Simulation summary

crystal; symmetry; theory; result; lab value
CdF₆Fe; P3̄1c, trigonal; r²SCAN+U; cell volume per atom 13.4 Å3/atom; -
iron dioxide (FeO₂); Fddd, orthorhombic; r²SCAN+U; "maximum local magnetic moment 3.27 μB; magnetization 0.00 T; energy of the lowest non-ferromagnetic order relative to the ferromagnetic state -172 meV per magnetic atom"; -
rock-salt CsBr; Fm-3m; r²SCAN; computed band gap E_g 4.90 eV; CsBr (CsCl type, Pm-3m): band gap = 7.3 eV (mostly low-temperature values)
B2 CoFe; -; PBEsol; "lowest principal resistivity ρ_min at room temperature (phonon scattering only) 2.45 μΩ cm; average transport spin polarization P (phonon scattering only) 94 %; abs(mean current spin polarization), e–ph scattering only 94 %; maximum current spin polarization in any direction (electron–phonon scattering only) 94 %"; -